Computed values

| formula | symmetry | functional | remark | energy per atom referenced to the I4mm atomic arrangement [meV/atom] |
|---|---|---|---|---|
| ordered Hf0.5Zr0.5TiAs | Cmcm, #63 | vdW-DF-cx | doubtful: it includes the strain energy of another functional's geometry | 0.116 |
| Zr4Si4Te2SeS | Imm2 | MACE-MPA-0 (machine-learned potential) | - | 8.050 |